Computed values

## SiCl4 adsorbed at Ni/Si-terminated NiSi(111) with 1.9 nm⁻² of pre-adsorbed dmap, 1.54 nm² cell, dmap: 1-dimethylamino-2-propoxide
RPBE//rev-vdW-DF2 results
remark: the same calculation in rev-vdW-DF2 missed its lab check on clean surfaces; the layer has a lower arrangement that the search missed; the clean surface's cell may differ in width
adsorption energy relative to that on the clean surface (positive = destabilized): 0.11 eV

## H2O* → OH* + H* on acac-precovered Ru(0001) (2.5 acac/nm²), 1.59 nm² cell, acac: acetylacetonate
RPBE//rev-vdW-DF2 results
remark: any barrier to entering the layer is left out
energy of the activated complex relative to the reactant in the gas phase: 0.65 eV

## cassiterite (SnO2), Ga–Al complex (Ga_Sn–Al_Sn), ground-state structure at each charge state q
DD-r2SCAN results
remark: not checked against measurements
relaxation volume in charge state -1 with the Fermi level at the valence band maximum: -10.5 Å³
relaxation volume of the defect with charge -1, electron chemical potential at the CBM: -19.1 Å³

## hydroxylated (-111) face of monoclinic-phase HfO2 with singly coordinated OH at 2.3 nm⁻² and bridging OH at 2.3 nm⁻², band of the Hf-O stretch of OH bonded to Hf (mixed with the torsion of OH bonded to Hf; 3 modes per cell) at the reacting site before the step O-H* + HfI4 → O-HfI3* + HI, cell area 1.3 nm²
DFT-PBEsol results
remark: not checked against measurements; less sure, as it couples to atoms that were held
infrared band strength per cell for out-of-plane polarisation: 69 km/mol

## reaction Rh(EtCp)(cod)* → Rh(cyclo[CH2CH2CHCHCH2CHCHCH])(EtCp)* + H* on Rh(111) precovered with 5.7 NH per nm², 1.57 nm² cell, cod: 1,5-cyclooctadiene
harmonic transition-state theory on optB88-vdW//rev-vdW-DF2 results
remark: the same calculation in rev-vdW-DF2 missed its lab check on clean surfaces' barriers; may be too fast, as any rise to the separated fragments isn't counted
base-10 logarithm of the forward reaction rate constant in s⁻¹ at 200 °C: 1.8
base-10 logarithm of the forward reaction rate constant in s⁻¹ at 300 °C: 3.7
base-10 logarithm of the forward reaction rate constant in s⁻¹ at 400 °C: 5.1

## amorphous SiO2 with 4.1 OH per nm², reaction O-H* + O-SbCl2* → (O)2SbCl* + HCl (later ligand exchange; following O-H* + SbCl3 → O-SbCl2* + HCl; the grafted Sb is bonded to one O of the surface), 1.45 nm² cell
ωB97M-V//r2SCAN+rVV10 with a CCSD(T) cluster correction results
remark: r2SCAN+rVV10 missed its lab check on barriers; one patch of a glass that a learned potential made
forward activation energy, maximum minimum-to-transition-state rise: 0.95 eV
reverse barrier (largest rise from a minimum to a saddle): 0.65 eV

## Al1 N1, Au-on-Al substitution, charge +1, spin 3/2, about C3v symmetry, nucleus: Au with 4 N at 2.11 to 2.12 Å, part of the defect and with the most spin
DD-PBE0 on HSE06 geometries results
site spin magnetisation (Voronoi-cell integration): 0.803 electrons

## Cu(hfac)(vtms) adsorbed on Al-terminated θ-CuAl2(001) precovered with 5.5 C2H5 per nm², 1.83 nm² cell, hfac: hexafluoroacetylacetonate, vtms: vinyltrimethylsilane, SiC5H12
rev-vdW-DF2 results
remark: the surface itself rearranges; it may split as it lands
maximum Cu–C bond distance in the adsorbate: 1.99 Å
max. C-C bond length (adsorbate): 1.55 Å
maximum C–Si bond distance in the adsorbate: 1.89 Å
maximum Cu–O bond distance in the adsorbate: 1.95 Å
internal O-C bond length of the adsorbate: 1.27 Å
maximum C–F bond distance in the adsorbate: 1.36 Å